{"compound": "amorphous HfO2 with 6.7 OH per nm²", "system": "(cyclopentadienyl)tris(dimethylamido)hafnium adsorbed on a full inhibitor layer of 1,2,4-triazole (bound by triazole + OH* → C2H2N3* + H2O; 4.2 per nm²), 1.19 nm² cell", "method": "r2SCAN+rVV10", "remark": "one patch of a glass that a learned potential made", "closest approach of the molecule's Hf to any inhibitor N atom [Å]": 2.68, "Hf height of the precursor above the pristine layer's top heavy atom [Å]": 1.6, "net Bader charge of the adsorbed molecule [e]": 0.03}